First-principles data

We ran r2SCAN+rVV10 on Al16.6Zr13.7Hf5.8O63.9 glass (remark: a learned potential made the glass) and found that its harmonic lattice specific heat CV at 100 K is 0.162 kJ/(kg K), its harmonic lattice specific heat CV at 150 K is 0.266 kJ/(kg K), its harmonic lattice specific heat CV at 200 K is 0.352 kJ/(kg K), its harmonic lattice specific heat CV at 250 K is 0.419 kJ/(kg K), its harmonic lattice specific heat CV at 300 K is 0.469 kJ/(kg K) and its harmonic lattice specific heat CV at 400 K is 0.536 kJ/(kg K). We ran r2SCAN+rVV10 on amorphous silicon yttrium oxynitride (Si0.9Y0.1O0.818N0.755) (remark: a learned potential made the glass) and found that its harmonic lattice specific heat CV at 500 K is 0.871 kJ/(kg K) and its harmonic lattice specific heat CV at 600 K is 0.930 kJ/(kg K). When a-Te0.4As0.38Ge0.22 is calculated with r2SCAN+rVV10 (remark: a learned potential made the glass), the harmonic lattice specific heat CV at 500 K is 0.257 kJ/(kg K) and the harmonic lattice specific heat CV at 600 K is 0.258 kJ/(kg K). We ran r2SCAN on Fe0.66Co0.22B0.12 metallic glass (remark: a learned potential made the glass; some cells are partly ordered) and found that its harmonic lattice specific heat CV at 100 K is 0.233 kJ/(kg K), its harmonic lattice specific heat CV at 150 K is 0.327 kJ/(kg K), its harmonic lattice specific heat CV at 200 K is 0.380 kJ/(kg K), its harmonic lattice specific heat CV at 250 K is 0.412 kJ/(kg K), its harmonic lattice specific heat CV at 300 K is 0.432 kJ/(kg K) and its harmonic lattice specific heat CV at 400 K is 0.454 kJ/(kg K). We ran r2SCAN+rVV10 on a-In0.49W0.19Sn0.18Zn0.14O1.81 (remark: a learned potential made the glass) and found that its harmonic lattice specific heat CV at 500 K is 0.416 kJ/(kg K) and its harmonic lattice specific heat CV at 600 K is 0.429 kJ/(kg K). We ran r2SCAN+rVV10 on a-Te0.62Ge0.38 (remark: a learned potential made the glass) and found that its harmonic lattice specific heat CV at 500 K is 0.231 kJ/(kg K) and its harmonic lattice specific heat CV at 600 K is 0.232 kJ/(kg K). When amorphous C91H9 at 2.276 g/cm³ is calculated with r2SCAN+rVV10 (remark: a learned potential made the glass), the harmonic lattice specific heat CV at 100 K is 0.131 kJ/(kg K), the harmonic lattice specific heat CV at 150 K is 0.280 kJ/(kg K), the harmonic lattice specific heat CV at 200 K is 0.448 kJ/(kg K), the harmonic lattice specific heat CV at 250 K is 0.621 kJ/(kg K), the harmonic lattice specific heat CV at 300 K is 0.789 kJ/(kg K) and the harmonic lattice specific heat CV at 400 K is 1.09 kJ/(kg K). When a-Ge0.44Se0.24Te0.24As0.08 is calculated with r2SCAN+rVV10 (remark: a learned potential made the glass), the harmonic lattice specific heat CV at 100 K is 0.208 kJ/(kg K), the harmonic lattice specific heat CV at 150 K is 0.243 kJ/(kg K), the harmonic lattice specific heat CV at 200 K is 0.259 kJ/(kg K), the harmonic lattice specific heat CV at 250 K is 0.268 kJ/(kg K), the harmonic lattice specific heat CV at 300 K is 0.273 kJ/(kg K) and the harmonic lattice specific heat CV at 400 K is 0.278 kJ/(kg K).